[PBEsol] scheelite-type BaMoO4 (space group I41/a), Ni substituting for Mo, 1 in 4: substitution energy = 10.02 eV
[r²SCAN+SOC] TaIrSi (space group Pnma), vanadium replacing tantalum, on 1 of 8 sublattice sites (remark: doubtful: it includes the strain energy of another functional's geometry): substitution energy = 0.55 eV
[r2SCAN] Mg5P8 (space group C2/m), calcium replacing magnesium (CaMg) (site 3 of 3), on 1 of 10 sublattice sites: substitution energy = -1.23 eV
[PET-MAD-S 1.6 (machine-learned potential)] VMo2CrN4 (space group P-6m2), tungsten replacing molybdenum (W_Mo), on 1 of 8 sublattice sites: substitution energy = 0.42 eV
[PET-OMat-S (machine-learned potential)] La2Pd2Cu (space group C2/m), silver replacing copper (AgCu), on 1 of 6 sublattice sites: substitution energy = -0.20 eV
[rev-vdW-DF2] B2 CoGa (space group Pm-3m), Al substituting for Co, 1 in 16 (remark: doubtful: it includes the strain energy of another functional's geometry): substitution energy = 1.43 eV
[PBEsol] AgZn2GaSe4 (space group I-42m), chlorine replacing selenium (ClSe), on 1 of 16 sublattice sites: substitution energy = 0.79 eV
[SevenNet-0 (machine-learned potential)] PbSn3Te4 (space group Cmmm), Cu substituting for Sn (site 1 of 2), 1 in 12: substitution energy = 0.84 eV
[r²SCAN+rVV10] NbRh (space group P4/mmm), scandium replacing niobium (ScNb), on 1 of 16 sublattice sites (remark: doubtful): substitution energy = -0.54 eV
[HSE06+D3(BJ)] TaPt3Se8 (space group P-3m1), sulfur replacing selenium (SSe) (site 2 of 4), on 1 of 24 sublattice sites (remark: doubtful: it includes the strain energy of another functional's geometry): substitution energy = -0.11 eV
[PBEsol] Fe3Co3PdNi9 (space group Pm), Ag substituting for Co (next to 1 Co, 2 Fe, 7 Ni and 2 Pd), 1 in 6: substitution energy = 0.73 eV
[r2SCAN] Au6Ag (space group P4/mmm), nickel replacing silver (NiAg), on 1 of 4 sublattice sites: substitution energy = 0.61 eV
[optB88-vdW] ThPt4Ge12 (space group Im-3), gold replacing platinum (AuPt), on 1 of 8 sublattice sites (remark: doubtful: it includes the strain energy of another functional's geometry): substitution energy = 1.02 eV
[LDA] Au3Sn2Sb2 (space group C2/m), palladium replacing gold (PdAu) (7-fold site), on 1 of 12 sublattice sites (remark: doubtful: it includes the strain energy of another functional's geometry): substitution energy = -0.67 eV
[HSE06] In3AlP2Sb2 (space group Cmm2), As substituting for Sb, 1 in 8: substitution energy = -0.51 eV
[LDA] AuSb2S2, tellurium replacing antimony (TeSb) (5-fold site) in a sheet, on 1 of 8 sublattice sites (remark: doubtful: it includes the strain energy of another functional's geometry): substitution energy = 1.17 eV
[r²SCAN+rVV10] CaV2O5 (space group Pmmn), tantalum replacing vanadium (Ta_V), on 1 of 8 sublattice sites (remark: doubtful: it includes the strain energy of another functional's geometry): substitution energy = -0.06 eV
[PBEsol] Ti5Ge3 (space group P63/mcm), iron replacing germanium (FeGe), on 1 of 12 sublattice sites: substitution energy = 2.05 eV
[HSE06] Sc2Hf3NbN6 (space group C2/m), sulfur replacing nitrogen (SN) (site 1 of 2), on 1 of 18 sublattice sites: substitution energy = 2.44 eV
[BEEF-vdW] ordered Ba0.2Ca0.8Pd (space group P4/mmm), gold replacing palladium (AuPd) (13-fold site), on 1 of 20 sublattice sites (remark: doubtful: it includes the strain energy of another functional's geometry): substitution energy = -0.43 eV
[SevenNet-l3i5 (machine-learned potential)] K2PbZrSe4 (space group P2/m), arsenic replacing selenium (AsSe) (6-fold site), on 1 of 16 sublattice sites: substitution energy = 1.48 eV
[r²SCAN+SOC] Pb3SnS2Se2 (space group Pmm2), arsenic replacing selenium (AsSe) (next to 6 Pb), on 1 of 8 sublattice sites (remark: doubtful: it includes the strain energy of another functional's geometry): substitution energy = 1.57 eV
[PET-OMAD-S (machine-learned potential)] CdZn5S3Se3 (space group Cm), aluminum replacing zinc (AlZn) (site 3 of 5), on 1 of 15 sublattice sites: substitution energy = -0.07 eV
[r2SCAN] Mg2Hg2ZnS5 (space group Cm), Te substituting for S (next to 2 Hg, 1 Mg and 1 Zn), 1 in 15: substitution energy = 0.82 eV
[PET-OMat-S+D3(BJ) (machine-learned potential)] TiSiC2 (space group R3m), vanadium replacing titanium (site 2 of 2), on 1 of 8 sublattice sites: substitution energy = 0.30 eV
[r²SCAN+SOC] L12 TaCo3 (space group Pm-3m), Al substituting for Ta, 1 in 8: substitution energy = 0.46 eV
[r2SCAN] α-Ge3N4, cobalt replacing germanium (CoGe) (site 1 of 2), on 1 of 12 sublattice sites: substitution energy = 2.98 eV
[PBEsol] ordered SrPd2P1.5Sb0.5 (space group P-4m2), cadmium replacing antimony (CdSb), on 1 of 4 sublattice sites: substitution energy = 0.47 eV
[OFR2] FeGe2 (space group I4/mcm), antimony replacing germanium (SbGe), on 1 of 16 sublattice sites (remark: doubtful: it includes the strain energy of another functional's geometry): substitution energy = 0.59 eV
[PBEsol] InGa3P3Sb (space group Pm), Pb substituting for In, 1 in 4 (remark: doubtful): substitution energy = 1.26 eV
[r2SCAN] Ni3Pb2S2 (space group R-3m), gallium replacing nickel (GaNi), on 1 of 12 sublattice sites (remark: doubtful): substitution energy = 1.21 eV
[r2SCAN] Pt2PdAu9 (space group P4/mmm), zinc replacing gold (ZnAu) (site 2 of 4), on 1 of 18 sublattice sites: substitution energy = -1.13 eV